Computed values

| compound | space group | case | method | remark | result |
|---|---|---|---|---|---|
| TiNbV | #129 | neutral interstitial O (O(i)), 24-atom cell, μ_i = μ_i(pure element) | r2SCAN+D3(BJ)-ATM | - | defect formation energy -3.35 eV |
| SrPS3 | #14 | - | HSE06 | - | calculated widest gap near the Fermi level 4.309 eV; calculated gap between filled and empty levels 4.309 eV |
| Ge4Se3Te | P21/m | sheet, 1 layer | r2SCAN+rVV10 | - | mean distance to the nearest neighbour 2.551 Å; height between the outermost atoms 2.782 Å; lattice constant a 3.932 Å |
| ZrIn2Ga | #123 | neutral In on the Ga site (In(Ga)), calculated in a cell of 32 atoms | r²SCAN | - | density of states within about 0.4 eV of the Fermi level 0.405 states/eV per atom |
| ScBiFe2O6 | #38 | neutral O vacancy (V(O)) (next to 2 Fe and 1 Sc), calculated in a cell of 30 atoms | LDA | not the ground state | net spin moment of the cell 28 μB; largest spin moment on one atom 3.854 μB |
| CoPt3 | #221 | Co-site Nb (Nb(Co)), dopant: Nb, 11.1% | HSE06 | - | density of states within about 0.4 eV of the Fermi level 0.538 states/eV per atom; spin polarisation near the Fermi level 0.27 %; net spin moment of the cell 27.23 μB; largest spin moment on one atom 2.537 μB |
| Ta3Ru4Cu | #47 | neutral Ta vacancy (V(Ta)) (14-fold site), calculated in a cell of 32 atoms | HSE06 | - | density of states within about 0.4 eV of the Fermi level 0.359 states/eV per atom |
| LaGaAl3 | #107 | (100) slab, slab thickness = 8.5 Å | WC | doubtful: it includes the strain energy of another functional's geometry | surface energy 1.03 J/m2 |
| WTi2SnS8 | #12 | neutral W self-interstitial (W(i)), 36-atom cell, μ_i = μ_i(pure element) | r²SCAN | - | defect formation energy 0.84 eV |
| La2RuFeSi4 | #38 | - | MACE-MPA-0 (machine-learned potential) | - | lowest optical phonon at the zone centre (negative if imaginary) 91.03 cm⁻¹ |
| Ga4P3Sb | #8 | (010) slab, slab thickness = 5.9 Å | HSE06 | - | electron affinity 4.71 eV |
| Sc3RhPd2Ga3 | #189 | - | r²SCAN | - | energy of formation -0.91 eV/atom |
| Pt3Pd | #194 | - | PBEsol+DMFT | - | largest lasting moment of a d shell in the paramagnet 0.105 μB; largest instantaneous moment of a d shell 0.785 μB; mass enhancement of the quasiparticles 1.045 |
| AlGaTe5 | #82 | - | PET-OMat-S (machine-learned potential) | - | shear modulus (Hill average) 16.48 GPa; Young's modulus (Hill average) 35.93 GPa; highest zone-centre vibration of the computed cell 312.2 cm⁻¹; energy of mixing from Ga2Te5 and Al2Te5 in the I4/m structure 0.387 meV/atom; Poisson's ratio (Hill average) 0.090; longitudinal speed of sound in a polycrystal 2.676 km/s |
| WNi7 | #187 | neutral Ni vacancy (V(Ni)) (site 3 of 3), W-rich limit, 24-atom supercell | r²SCAN | - | defect formation energy 1.80 eV |
| CePd2Al7In | Cm | - | PET-OMat-S (machine-learned potential) | - | volume 18.6 Å³/atom |